formula, symmetry, theory, density ρ [g/cm³], average nearest-neighbour interatomic distance [Å], unit-cell parameter a [Å], length of lattice vector c [Å], mean Ge-site bond distance (CN = 6) [Å]
ordered GeS₀.₂Se₀.₈, "I4/mmm, No. 139", r2SCAN, 5.434, 2.730, 3.947, 27.90, 2.791